[r2SCAN] CaMgSi2O6 diopside, neutral V_Mg, Mg-rich growth conditions (remark: ends as Ca on Mg's site beside a vacancy of Ca): formation energy = 10.62 eV
[r2SCAN] zirconium tantalum carbide (Zr3Ta2C5) (R-3m), neutral V_Ta, Ta-rich growth conditions (remark: ends as Zr on Ta's site beside a vacancy of Zr): formation energy = 5.74 eV
[r2SCAN+rVV10] ScSiSe3 (R-3), neutral V_Sc, Sc-rich growth conditions (remark: ends as another defect, in which one Si atom has moved into the empty site): formation energy = 6.90 eV
[r2SCAN] Cu-In compound Cu17In2 (R-3m), neutral V_In, In-rich growth conditions (remark: ends as another defect, in which one Cu atom has moved into the empty site): formation energy = 1.54 eV
[r2SCAN] Sr10(PO4)6S (P-3), neutral S vacancy, S-rich: formation energy = 4.60 eV
[r2SCAN] cobalt titanium sulfide (CoTi4S8) (C2/m), neutral V_Ti, Wyckoff position 4h (0, 0.26, 0.5), in the Ti-rich limit (remark: ends as Co on Ti's site, 4.5 Å from a vacancy of Co): formation energy = 4.27 eV
[r2SCAN+rVV10] ordered In0.875Al0.125P (F-43m), neutral V_In, under In-rich growth conditions, 4a site at x = 0, y = 0, z = 0 (remark: ends as P on In's site beside a vacancy of P): formation energy = 3.66 eV
[r2SCAN] MgSiO3 (Pbca), neutral V_Si, Wyckoff position 8c at (0.2, 0.03, 0.84), Si-rich limit: formation energy = 12.68 eV
[r2SCAN] titanium tin oxide (Ti3Sn2O10) (Cmm2), neutral V_Ti, 2b position, fractional coordinates (0, 0.5, 0.09), titanium-rich conditions: formation energy = 13.94 eV
[r2SCAN+rVV10] thallium bismuth telluride (TlBiTe2) (R-3m), neutral V_Bi, Bi-rich growth conditions (remark: ends as Tl on Bi's site, 4.7 Å from a vacancy of Tl): formation energy = 1.78 eV
[r2SCAN] zirconium nickel nitride (Zr4Ni2N) (Fd-3m), neutral V_Zr, Wyckoff position 16c at (0, 0, 0), Zr-rich limit (remark: ends as Ni on Zr's site, 4.6 Å from a vacancy of Ni): formation energy = 2.81 eV
[r2SCAN] Hf-Cu-Pb compound Hf5CuPb3 (P63/mcm), neutral V_Pb, Pb-rich growth conditions (remark: ends as Cu on Pb's site beside a vacancy of Cu): formation energy = 1.15 eV